DFT results

With SevenNet-l3i5 (machine-learned potential), we obtain for Sr5Pt2Sn (I4/mcm) an elastic stiffness constant C44 of 13.65 GPa, a Poisson's ratio (Voigt–Reuss–Hill average) of 0.311, a polycrystalline longitudinal sound velocity of 2.819 km s⁻¹, a vt (polycrystal) of 1.477 km s⁻¹ and a Debye temperature derived from elastic moduli of 152.9 K.
With DFT (r2SCAN), we obtain for cubic V2CrFe (No. 225) (using the V2MoFe cell parameters) (remark: doubtful) a compression modulus of 109 GPa.
Calculations on hexagonal Nb4B2PtSe (No. 187) with DFT (r2SCAN) yield a crystallographic density Dx of 9.238 g/cm3, a mean distance to the closest neighbouring atom of 2.381 angstrom, a lattice constant a of 3.310 angstrom, a lattice constant c of 12.64 angstrom and a ⟨d⟩ from the Pt site to its 12 NNs of 3.040 angstrom.
Calculations on monoclinic NiPtBi3 (No. 11) (uniaxial strain ∥ [001]: -1.5%) with PET-OMAD-S (machine-learned potential) yield a strain energy of 0.960 meV/atom and a uniaxial stress σ (positive in tension) of -0.885 GPa.
With SevenNet-0 (machine-learned potential), we obtain for In7NP3As3 (R3m) a formation energy from the elements of -0.08 eV per atom.
With M06-SX, we obtain for orthorhombic Cd3HgTe4 (No. 42) a calculated direct band gap of 1.159 eV. When Cd0.75Hg0.25Te (alloy, F-43m) is measured, the optical gap is 1.03 eV (film, electrodeposited, annealed at 300 C, optical absorption).
Calculations on monoclinic C5H5I3GaN (No. 14) with PET-MAD-S 1.6+D3(BJ) (machine-learned potential) yield a formation energy from the elements of -0.29 eV per atom.
Calculations on tetragonal La2Ag3Al4Ge (No. 115) with mBEEF yield a near-Fermi-level density of states (DOS, window half-width ≈ 0.2 eV) of 0.393 states/eV per atom.
With SevenNet-l3i5 (machine-learned potential), we obtain for tetragonal Mg6GaAl (No. 123) a formation energy from the elements of -0.03 eV per atom.
Calculations on L21 MnFe2Si (-2% biaxial strain parallel to (001)) with hybrid DFT (HSE06) yield a near-Fermi-level density of states (DOS, window half-width ≈ 0.2 eV) of 0.243 states/eV per atom, a spin polarization near the Fermi level of 99.84 % and a largest local spin magnetic moment μ_spin of 3.250 μ_B.
Calculations on Zr2Pt6B (Fm-3m) with SCAN yield a near-Fermi-level density of states (DOS, window half-width ≈ 0.2 eV) of 0.997 states/eV per atom.
With WC, we obtain for tetragonal AuCuIn2O2Se2 (No. 115) a near-Fermi-level density of states (DOS, window half-width ≈ 0.2 eV) of 0.284 states/eV per atom.